crystal, case, functional, remark, segregation energy from a substitutional site in bulk Cu (negative if bound) (most stable site) [eV]
sigma-5 (210)[001] symmetric tilt grain boundary in fcc Cu with Ru impurity, one segregated atom for every 0.86 nm² of boundary, DFT-PBEsol, the same calculation in r2SCAN missed its lab check, -0.07